Calculated properties

V2BC in Amm2, No. 38; PET-MAD-S 1.6 (machine-learned potential); B0 279 GPa
TiTaAl2 in Cmmm, No. 65; DFT-PBEsol; B0 144 GPa
SnCSi6 in Pmm2, No. 25; DFT (LDA); B0 96 GPa
PbMg2S2Se in Cmc21; PET-MAD-S 1.6 (machine-learned potential); B0 46 GPa